Calculated properties

We ran r2SCAN on La$_{8}$AuZn$_{2}$ (C2/m, #12) and found that its ε″ (interband, 0.5 eV) is 94, its ε″ (interband, 0.75 eV) is 68, its ε″ (interband, 1 eV) is 50, its ε″ (interband, 1.25 eV) is 41, its ε″ (interband, 1.5 eV) is 36 and its ε″ (interband, 2 eV) is 23.
We ran r2SCAN on Zr$_{2}$In$_{5}$ (P4/mbm, #127) and found that its ε″ (interband, 3 eV) is 17 and its ε″ (interband, 5 eV) is 10.